Simulation summary

Within DFT (r2SCAN), HfW2NbSi4 [Pm, no. 6] is found to have a mean distance from the Nb site to its 7 nearest neighbours of 2.700 Å. Within DFT (r2SCAN), Nb3Mo2WB6 [C2, no. 5] is found to have a mean distance from the Nb site to its 7 nearest neighbours of 2.401 Å. Within DFT (r2SCAN), ZrNbTi2Si4 [Pm, no. 6] is found to have a mean distance from the Nb site to its 7 nearest neighbours of 2.651 Å.